Computed values

When a Ge substitutional on N (Ge<sub>N</sub>) in gallium nitride (charge +2, spin 3/2, about C3v symmetry, nucleus: Ga with 4 N at 1.95 to 1.96 Å, 3.31 Å from the atom with the most spin) is calculated with r2SCAN on HSE06 geometries, the quadrupole coupling eQVzz/h of ⁶⁹Ga is -3.79 MHz and the net spin on the atom (in its Voronoi cell) is 0.000 electrons.
We ran PBEsol on HSE06 geometries on a native Ga interstitial (Ga<sub>i</sub>) in monoclinic gallium oxide (charge +2, spin 1/2, about Cs symmetry, nucleus: Ga with 4 O at 1.82 to 2.13 Å and 1 Ga at 2.49 Å, part of the defect and with the most spin) (remark: this charge is never the stable one) and found that its quadrupole coupling eQVzz/h of ⁶⁹Ga is -21.5 MHz and its net spin on the atom (in its Voronoi cell) is 0.216 electrons.
When the O-Si pair (O<sub>i</sub>–Si<sub>Ga</sub>) in IGZO [P2/m] (Ga and Zn ordered in rows, charge 0, spin 1/2, about C1 symmetry, nucleus: Ga with 5 O at 1.83 to 2.16 Å, 3.46 Å from the atom with the most spin) is calculated with PBEsol on HSE06 geometries (remark: this charge is never the stable one), the quadrupole coupling eQVzz/h of ⁶⁹Ga is -26.8 MHz and the net spin on the atom (in its Voronoi cell) is 0.001 electrons.